{"formula": "hexagonal Sn3Ba", "sg": "No. 194", "xc": "LAK", "density of states within about 0.4 eV of the Fermi energy [states/eV per atom]": 0.432}
{"formula": "trigonal ZnZr2Cu3", "sg": "No. 164", "xc": "AM05", "density of states within about 0.4 eV of the Fermi energy [states/eV per atom]": 0.639}
{"formula": "orthorhombic NiPdCoFe", "sg": "No. 47", "case": "Ag substituting for Fe (Ag_Fe), 12.5% Ag-doped", "xc": "DFT-PBEsol", "density of states within about 0.4 eV of the Fermi energy [states/eV per atom]": 0.891, "spin polarisation of the electronic states near the Fermi level [%]": -57.80, "net spin magnetic moment per cell [μ_B]": 41.26, "largest atomic spin magnetic moment [μ_B]": 2.850}
{"formula": "ScMnO3", "sg": "P63cm", "case": "Y substituting for Sc (site 1 of 2), 1 in 6", "xc": "DFT-PBEsol", "density of states within about 0.4 eV of the Fermi energy [states/eV per atom]": 0.134, "spin polarisation of the electronic states near the Fermi level [%]": 2.09, "net spin magnetic moment per cell [μ_B]": 23.1, "largest atomic spin magnetic moment [μ_B]": 3.489}